Computed values

Calculations on Pd3CuIn4 (space group Im-3m) with r2SCAN, from the optical spectrum yield a free-carrier plasma energy of 7.44 eV.
With r2SCAN, from the optical spectrum, we obtain for HoIn (space group Pm-3m) a free-carrier plasma energy of 4.14 eV.
Calculations on SrCa3Cd2 (space group P6/mmm) with r2SCAN, from the optical spectrum yield a free-carrier plasma energy of 3.30 eV.
Calculations on ScTi4Si2N8 (space group R-3m) with r2SCAN, from the optical spectrum yield a free-carrier plasma energy of 3.36 eV.
Calculations on CaPtSn (space group F-43m) with r2SCAN, from the optical spectrum yield a free-carrier plasma energy of 5.18 eV.
With r2SCAN, from the optical spectrum, we obtain for LaNb3O8 (space group Pmma) (wavelength: 633, thickness: 10) a free-carrier plasma energy of 2.12 eV.
Calculations on CsMo3S3 (space group P63/m) with r2SCAN, from the optical spectrum yield a free-carrier plasma energy of 1.74 eV.
Calculations on La3CuNi2O9 (space group P-3c1) (wavelength: 633, thickness: 10) with r2SCAN, from the optical spectrum yield a free-carrier plasma energy of 2.80 eV.